Simulation summary

formula; symmetry; method; remark; ΔH_mix relative to HfSi (Pnma) and ZrSi (Pnma) [meV per atom]
monoclinic HfZr₇Si₈; Cm, #8; MS-PBEl; doubtful: it includes the strain energy of another functional's geometry; 0.711
orthorhombic HfZrSi₂; Pmc2₁, #26; PET-MAD-S 1.6 (machine-learned potential); -; 5.489